Computed values

C14H15BrO4S [P-1] by r2SCAN+rVV10 -> principal component of the electric field gradient at the sulfur site -20.0 ×10²¹ V/m², electric field gradient asymmetry η at the sulfur nucleus 0.22, unsigned quadrupole coupling constant (QCC) of S 33.6 MHz, highest zero-field quadrupole resonance frequency of the S nuclei 16.9 MHz, principal component of the electric field gradient at the bromine site 73.2 ×10²¹ V/m², electric field gradient asymmetry η at the bromine nucleus 0.07
Y3RhPd2InSn2 [Amm2] by DFT-r2SCAN -> B_0 104 GPa
GaZr2Te4 [C2/m] by r2SCAN+rVV10 -> ⟨ε_2^inter⟩ (800–2500 nm) 10
MgNi3P2 [C2/m] by DFT-r2SCAN -> G-modulus 64.8 GPa, tensile modulus 171 GPa, Poisson ratio 0.32, mass density 5.83 g/cc, bulk modulus under hydrostatic loading 159 GPa, Ranganathan–Ostoja-Starzewski anisotropy index 0.12
Sc2MgNb [Cmmm] by DFT-r2SCAN -> enthalpy of formation 0.05 eV atom⁻¹
CaNiAuSi2 [I-4m2] by DFT-r2SCAN -> 400–700 nm absorption cross section per volume of a sphere in water in the small-particle limit 21 μm²/μm³, 700–1350 nm absorption cross section per volume of a sphere in water in the small-particle limit 7.7 μm²/μm³
La8Au2C [C2/m] by DFT-r2SCAN -> enthalpy of formation -0.36 eV atom⁻¹
lead fluoroberyllate [I41/amd] by DFT-r2SCAN -> average electron effective mass 1.70 m₀
ScMnCoB2 [I-4m2] by DFT-r2SCAN -> mean atomic volume 10.6 Å^3/atom
Rb2HgBr [Cmcm] by r2SCAN+rVV10 -> PDOS(E_F) of mercury 5d orbitals per eV per atom of Hg 0.005, PDOS(E_F) of bromine 4p orbitals per eV per atom of Br 0.018
Hf6CoP2 [P-62m] by DFT-r2SCAN -> enthalpy of formation -0.79 eV atom⁻¹
Ru5Ir3 [Cmmm] by DFT-r2SCAN -> ρλ product along the least favorable axis 4.51 ×10⁻¹⁶ Ω m²
RhZn2 [Fddd] by DFT-r2SCAN -> R at λ = 450 nm 48 %, R at λ = 550 nm 55 %, R at λ = 633 nm 56 %, R at λ = 650 nm 55 %
ScMg2Zr4 [Cmmm] by DFT-r2SCAN -> magnetic moment per atom 0.20 μ_B/atom
LiRa2ReO6 [Fm-3m] by DFT-r2SCAN -> electron density-of-states effective mass 2.2 m₀, N_c at 300 K 8.4e+19 cm^-3, ΔE to next CB 0.77 eV, m_h 3.6 m₀, effective hole mass for density of states calculations 15 m₀, N_v at 300 K 1.5e+21 cm^-3
Ni2InAl [P63/mmc] by DFT-r2SCAN -> imaginary dielectric function ε_2 (interband only) at 0.5 eV 26, imaginary dielectric function ε_2 (interband only) at 0.75 eV 19, imaginary dielectric function ε_2 (interband only) at 1 eV 9.7, imaginary dielectric function ε_2 (interband only) at 1.25 eV 9.9, imaginary dielectric function ε_2 (interband only) at 1.5 eV 12, imaginary dielectric function ε_2 (interband only) at 2 eV 10
Pb2WF8 [P-1] by DFT-HSE06 -> calculated energy band gap 2.23 eV
Y2Mg3 [P4/mmm] by DFT-r2SCAN -> density of states at the Fermi level 0.58 per eV per atom
Nb2Ru2In [Cmcm] by DFT-r2SCAN -> minimum Nb–Ru interatomic distance 2.65 Å, minimum Ru–In interatomic distance 2.76 Å, distance between nearest niobium atoms 2.77 Å
Zr2CoZn3 [R-3m] by DFT-r2SCAN -> magnetic polarization J 0.027 T, spin polarization at the Fermi level 1 %
Mg2IrZn2 [C2/c] by DFT-r2SCAN -> mean atomic volume 15.5 Å^3/atom
Sc3Co2Ga4 [C2/m] by DFT-r2SCAN -> enthalpy of formation -0.53 eV atom⁻¹
Pd5Sn2 [Ibam] by DFT-r2SCAN -> average Bader volume of Pd 17.0 Å3, average Bader volume of Sn 16.2 Å3
Na2CaOsCl8 [P2/m] by r2SCAN+rVV10 -> ΔE_hull 62 meV/atom, cohesive energy E_c 3.61 eV atom⁻¹, mass density 3.11 g/cc, heat of formation with spin-orbit effects included -1.650 eV atom⁻¹
antimony(III) oxyfluoride [Pnma] by r2SCAN+rVV10 shifted to the HSE06 gap -> refractive index n_a at 589 nm 2.08, n (E ∥ b, λ = 589 nm) 2.23, refractive index along the c axis at 589 nm 2.09
Sc2Co3Pt [P63/mmc] by DFT-r2SCAN -> PDOS(E_F) of scandium 3d orbitals per eV per atom of Sc 0.39, PDOS(E_F) of cobalt 3d orbitals per eV per atom of Co 0.46, PDOS(E_F) of platinum 5d orbitals per eV per atom of Pt 0.21
Ti3Ta [Cmcm] by DFT-r2SCAN -> bare conduction-electron plasma energy E_p 4.27 eV, lowest principal unscreened plasma frequency 3.98 eV, lowest plasmon energy 9.59 eV, fraction of incident sunlight absorbed by an opaque specimen 40 %, T_lum (film thickness 10 nm) 18 %, width of the hyperbolic region 0.00 eV
Ru2CrSn [Fm-3m], 119Sn Mössbauer spectrum by DFT-r2SCAN -> Sn Mössbauer isomer shift with respect to CaSnO3 or SnO2 1.29 mm/s, Sn quadrupole splitting 0.01 mm/s, principal component of the electric field gradient at the tin site -0.143 ×10²¹ V/m², electric field gradient asymmetry η at the tin nucleus 0.00
Hf6C5O [C2/m] by DFT-r2SCAN -> bare conduction-electron plasma energy E_p 5.15 eV, lowest plasmon energy 21.36 eV, fraction of incident sunlight absorbed by an opaque specimen 52 %, T_lum (film thickness 10 nm) 51 %, width of the hyperbolic region 0.00 eV, ⟨ε_2^inter⟩ (800–2500 nm) 9.1
LuCoH3 [Cmcm] by DFT-r2SCAN -> magnetic moment per atom 0.00 μ_B/atom
NbWB2 [Pmc21] by DFT-r2SCAN -> enthalpy of formation -0.62 eV atom⁻¹
Sr2Ca6Ni [Fm-3m] by DFT-r2SCAN -> occupation n_3d per Ni atom 9.2, occupied Ni 3d band center relative to the Fermi level -1.65 eV